First-principles data

B₂PrRh₃ (space group P6/mmm) by DFT-PBEsol → enthalpy of formation -0.7 eV per atom
Sr2OsN3 (space group Imm2) by r²SCAN, from the Fermi surface → average unscreened plasma frequency 3.12 eV
BiMo₂O₈Tl (space group Ima2) by DFT-r2SCAN → magnetic moment per atom 0.0 μB per atom
Mg₂O₆ScTa (space group R3) by r²SCAN, static, by perturbation theory → powder average of the second-order non-linear coefficient d at zero frequency 3.72 pm/V, static SHG d_max (parallel polarizations) 8.11 pm/V
C₂KN₂NaO₂ (space group R3m) by r²SCAN, of the electrons alone, at long wavelengths → refractive index 1.447, optical birefringence 0.237
high-pressure δ-vanadia by DFT-r2SCAN → magnetic moment per atom 0.0 μB per atom
potassium sulfocyanate (KSCN) (space group Pmn2₁) by DFT-r2SCAN → ρ 1.63 g/cm3, formation energy with respect to competing phases 48 meV atom⁻¹, E_coh 4.56 eV per atom [experimental value: KSCN (orthorhombic, Pbcm): density = 1.886 g/cm³ (287 K)]
Heusler Ag₂InLa by DFT-r2SCAN → magnetic moment per atom 0.0 μB per atom
Ba₂I₆Sr (space group P-62m) by r²SCAN+rVV10 → ε_s 10
AlBaFGe (space group P3m1) by DFT-HSE06 → calculated bandgap 0.9 eV
AsMoTe₂ (space group P-3m1) by rev-vdW-DF2 → enthalpy of formation -0.2 eV per atom
GeI₃Na (space group Cmc2₁) by r²SCAN+rVV10 → ρ 4.62 g/cm3, formation energy with respect to competing phases 45 meV atom⁻¹, E_coh 2.64 eV per atom